{"compound": "InGaZnO4 in a low-density amorphous state at 5.24 g/cm³", "system": "O atom (bonded to 2 In and 2 Zn; 2.68 Å from the defect) at an O vacancy holding one H (charge -1; as H on metal; the missing O was bonded to 1 In, 1 Ga and 1 Zn; nearest metals In at 1.5 Å, Ga at 1.7 Å, Zn at 1.9 Å, Zn at 3.4 Å and Zn at 3.4 Å)", "method": "HSE06 on r2SCAN geometries", "remark": "such values missed their lab check; a learned potential made the glass; metals trap two of the electrons, and in HSE06 such forms are almost never as stable as charge +1", "¹⁷O C_Q [MHz]": 1.83}